monoclinic HfO$_{2}$, lanthanum-on-hafnium substitution (La$_{\mathrm{Hf}}$), charge state +2, total spin 3/2, approximate point group C1
functional: r2SCAN on HSE06 geometries
remark: a lower, rearranged state exists
total spin population on the Hf atoms: -0.11 electrons
total spin population on the La atoms: 0.04 electrons
total spin population on the O atoms: 3.07 electrons